Simulation summary

Formula; Space group; System; Functional; Remark; Result
L12 PdCu3; Pm-3m; Sb substituting for Pd, 1 in 8; vdW-DF2; doubtful: it includes the strain energy of another functional's geometry; energy of substitution 1.42 eV
AtCl₃; Cmc2₁, no. 36; O_Cl (site 3 of 3), 1 out of 24; DSH; doubtful; calculated largest energy gap near the Fermi level 2.522 eV
ordered Sn₀.₅Ge₀.₅Se; -; two-dimensional (2D) nanosheet; PBEsol; -; EA 3.50 eV
HfTi2VO8; -; (001) film, about 10 Å thick (on the ordered crystal's own axes); HSE06; doubtful; EA 5.54 eV
YZrMo4; F-43m; Nb substituting for Zr, 1 in 4; HISS+SOC; -; DOS within ~0.4 eV of EF 0.627 states/eV per atom
Li₃TaO₄; P2/c, no. 13; Zn_Li (site 3 of 3), 1 out of 12; r2SCAN; -; "cell spin magnetic moment 0.998 μB; maximum atom-resolved spin moment 0.310 μB"
MnCo; Pmma, no. 51; (100) face, t_film = 7.8 Å; PBEsol+DMFT; -; "largest lasting magnetic moment of any d shell in the paramagnetic regime 1.617 μB; maximum equal-time d-shell moment 2.616 μB; QP mass enhancement 2.160"
Cs₂RuCl₆; Fm3̄m, no. 225; (110) face, t_film = 7.2 Å; r2SCAN; -; calculated Eg 0.40 eV